[r²SCAN] amorphous indium gallium oxide with an atomic In:Ga ratio of 1:2, In atom (neighbours O at 2.07, 2.07, 2.20, 2.28, 2.28 and 2.53 Å; nearest metal In at 3.02 Å), defect-free, quenched sample 8 (remark: not checked against measurements; a learned potential made the glass): In 1s BE shift (initial state only) vs. mean In BE of the defect-free film = 0.53 eV